[r2SCAN+rVV10] Ag2CsAs [No. 129]: average volume per atom = 30.6 Å3/atom
[DFT-r2SCAN] Tc2OsSr2NaO9 [No. 147]: average volume per atom = 12.0 Å3/atom
[DFT-PBE] Mg2Rb3F7 [No. 139]: average volume per atom = 15.8 Å3/atom
[DFT-PBE] Li2SiS3 [No. 36]: average volume per atom = 19.9 Å3/atom